We ran rev-vdW-DF2 on the band of the rock of SiH2 bonded to C and Ge (mixed with the rock of CH3 bonded to Si; one mode per cell) at the reacting site after the step SiH3CH3(g) → SiH2CH3* + H* (at neighbouring atoms of two dimers in one row (bare Si and bare Ge)) on bare silicon (001) surface with a 2×1 reconstruction (2.4 nm² cell) (remark: the product may have lower forms) and found that its vibrational frequency in the harmonic approximation is 430 cm⁻¹.
We ran rev-vdW-DF2 on the band of the antisymmetric C-H stretch of CH3 bonded to N (the higher in wavenumber of 2 such; 3 modes per cell) at the reacting site before the step O-Hf(C5H5)(NMe2)2* → O-HfH(C5H5)(NMe2)* + MeN=CH2 (earlier: HfCp(NMe2)3 binds at O-H and loses NMe2 as HNMe2) on hydroxylated α-cristobalite SiO<sub>2</sub>(101) (single silanols, 4.9 OH/nm²) (1.6 nm² cell) (remark: such values missed their lab check in r2SCAN+rVV10) and found that its intensity-weighted band center in the harmonic approximation is 3018 cm⁻¹.